When a neutral Ni vacancy (site 3 of 3) in Ni5Zn4In (P4/mmm) (40-atom cell, from the pure elements) is calculated with DFT (PBEsol), the ΔEf is 0.48 eV.

We ran r2SCAN meta-GGA on a neutral plutonium vacancy defect in plutonium ditelluride (#129) (supercell size: 24 atoms, chemical potential limit: Te-rich) (remark: doubtful: the cell isn't fully relaxed) and found that its ΔEf is 0.35 eV.

When strontium arsenide (#71) is calculated with r2SCAN+SOC, the hole effective mass (harmonic mean over directions) is 0.770 m_0.

When Te substituting for Cl in CN5H4Cl (Cc) (1 in 4) is calculated with r2SCAN meta-GGA (remark: doubtful: it includes the strain energy of another functional's geometry), the energy of substitution is 3.29 eV.